Calculated properties

compound & symmetry & system & method & remark & result & observed \\
\hline
BiGaO₃ & C2/m & - & DFT (PBE) & - & volume 14 Å3/atom & - \\
Janus SnSSe & - & 2D form, 4 layers & r2SCAN+rVV10 & doubtful & electron affinity 5.9 eV & - \\
magnesium phosphide (Mg₃P₂) & P3̄m1 & (112̄0) slab, 12.4 Å film & HSEsol & - & theoretical band gap 1.6 eV & bulk Mg3P2 (Ia-3): band gap = 1.6 eV (approximate value) \\
HfNbSe₄ & P2/m & 2D form, 2 layers & PBE+D3(BJ) & - & density of states N(E) averaged over approximately E_F ± 0.2 eV 0.430 states/eV per atom & - \\
ordered Si₀.₅Ge₀.₅ & P3m1 & (112̄0) slab, 4.0 Å film, hydrogen-capped & GLLB-SC & - & theoretical minimum direct energy gap 3.134 eV & - \\
W3MoS8 & P-6m2 & neutral W vacancy (site 2 of 2), 36-atom cell & rVV10 & - & theoretical ε(lowest unoccupied) − ε(highest occupied) 0.069 eV & - \\
alpha-quartz SiO2 & P3221 & (0001) surface, 7.3 Å film & DFT (PBEsol) & - & surface energy σ 2.4 J/m² & SiO2 (quartz, P3121): mean surface energy = 0.78 J/m² (powder) \\
ordered PdSn₀.₅Ge₀.₅ & Pmn2₁ & - & DFT-LDA & - & lattice parameter a 3.546 Å; cell length b 6.142 Å; c 6.242 Å; ρ_calc 9.873 g cm⁻³; mean nearest-neighbour (NN) spacing 2.547 Å; mean Sn–neighbor distance (8 nearest neighbors) 2.808 Å & - \\
tetragonal pentatantalum trisilicide & - & substitutional Nb impurity at the Ta site (4-fold site), 10% Nb & DFT (PBE) & - & density of states N(E) averaged over approximately E_F ± 0.4 eV 0.366 states/eV per atom & - \\
CSi₄ & C2/m & - & DFT-LDA & doubtful: it includes the strain energy of another functional's geometry & E_form 0.4 eV per atom & - \\
KGdO₂ & R3̄m & - & DFT (PBEsol) & - & largest local spin magnetic moment μ_spin 6.772 μB & - \\
Ta₄SiC₃ & Pm3̄m & - & DFT (PBE) & - & density of states N(E) averaged over approximately E_F ± 0.4 eV 0.374 states/eV per atom; ΔE_mix vs. Fm3̄m TaC and Fm3̄m TaSi 365.1 meV per atom & - \\